1. hydroxylated monoclinic HfO₂ (1̄11) facet with 2.3 terminal OH and 2.3 μ-OH groups per nm², surface Hf atom (bonded to 6 O, and to C of the adsorbate; 1.6 Å below the adsorbate-free surface's top heavy atom) beside intact adsorbed (2,4-dimethylpentadienyl)(ethylcyclopentadienyl)ruthenium, coverage 0.76 per nm²: r2SCAN on r2SCAN+rVV10 geometries ground-state q_Bader(Hf) 2.64 e, Bader charge of Hf with the core hole (hole charge included) 2.73 e